First-principles data

We ran r²SCAN+SOC on Ba3V2O8 (space group R-3m) (-1.5% biaxial strain in the (0001) plane) and found that its energy relative to the unstrained cell is 2.966 meV/atom and its mean in-plane stress, positive in tension is -2.042 GPa.
We ran DFT-r2SCAN on orthorhombic Be3HgS2Se2 (space group Pmm2) (-0.8% biaxial strain in the (001) plane) and found that its energy relative to the unstrained cell is 0.876 meV/atom and its mean in-plane stress, positive in tension is -0.971 GPa.
When SnGe (space group Imm2) (+2.25% shear strain between [010] and [100]) is calculated with DFT-PBEsol, the energy relative to the unstrained cell is 1.075 meV/atom and the shear stress is 0.535 GPa.
We ran DFT-r2SCAN on wurtzite OZn (-1% uniaxial strain along [11-20]) and found that its energy relative to the unstrained cell is 0.443 meV/atom and its uniaxial stress, positive in tension is -1.202 GPa.
When cubic MgTe (space group F-43m) (+1% uniaxial strain along [001]) is calculated with DFT-PBEsol, the energy relative to the unstrained cell is 0.202 meV/atom and the uniaxial stress, positive in tension is 0.204 GPa.
When rhombohedral Al4C3 (space group R-3m) (+2.4% uniaxial strain along [11-20], other dimensions held) is calculated with DFT-r2SCAN, the energy relative to the unstrained cell is 6.771 meV/atom and the uniaxial stress, positive in tension is 7.803 GPa.
We ran r²SCAN+D3(BJ) on Al2Te5 (space group Cmc21) (+2% biaxial strain in the (001) plane) and found that its energy relative to the unstrained cell is 4.378 meV/atom and its mean in-plane stress, positive in tension is 1.025 GPa.
When orthorhombic CaO6Pb2Pt (space group Cmmm) (+4.5% uniaxial strain along [100]) is calculated with DFT-HSE06, the energy relative to the unstrained cell is 16.52 meV/atom and the uniaxial stress, positive in tension is 8.479 GPa.
We ran SevenNet-0 (machine-learned potential) on orthorhombic NbNi2 (space group Cmcm) (+1.6% biaxial strain in the (001) plane, other dimensions held) and found that its energy relative to the unstrained cell is 9.686 meV/atom and its mean in-plane stress, positive in tension is 7.107 GPa.
When triclinic Cd4Hg2S4SeTe (space group P1) (+1.5% biaxial strain in the (001) plane) is calculated with DFT-PBEsol, the energy relative to the unstrained cell is 3.074 meV/atom and the mean in-plane stress, positive in tension is 1.224 GPa.
When rhombohedral B2O6PtSr (space group R-3) (+3% biaxial strain in the (11-20) plane) is calculated with DFT-PBEsol, the energy relative to the unstrained cell is 12.07 meV/atom and the mean in-plane stress, positive in tension is 5.533 GPa.
We ran PET-OMat-S (machine-learned potential) on tetragonal PtTa (space group P4/nmm) (-1.5% biaxial strain in the (100) plane) and found that its energy relative to the unstrained cell is 4.711 meV/atom and its mean in-plane stress, positive in tension is -2.972 GPa.
When tetragonal Cs2I4Se (space group I4/mmm) (+3% biaxial strain in the (001) plane) is calculated with TM, the energy relative to the unstrained cell is 3.409 meV/atom and the mean in-plane stress, positive in tension is 0.356 GPa.
When trigonal BIn3N3P (space group P3m1) (+2% biaxial strain in the (11-20) plane, other dimensions held) is calculated with DFT-r2SCAN, the energy relative to the unstrained cell is 12.17 meV/atom and the mean in-plane stress, positive in tension is 6.311 GPa.
When orthorhombic Cd2Hg3S3Se2 (space group Imm2) (-2.4% biaxial strain in the (001) plane) is calculated with DFT-r2SCAN, the energy relative to the unstrained cell is 4.195 meV/atom and the mean in-plane stress, positive in tension is -1.050 GPa.
We ran PET-OMAD-S (machine-learned potential) on orthorhombic CuO2Sr (-3% biaxial strain in the (010) plane) and found that its energy relative to the unstrained cell is 13.26 meV/atom and its mean in-plane stress, positive in tension is -5.360 GPa.